Simulation summary

We ran HSE06 on TlInBr2Cl (P1) (remark: doubtful: it includes the strain energy of another functional's geometry) and found that its energy of mixing from TlInCl3 and TlInBr3 in the R3 structure is 2.504 meV/atom.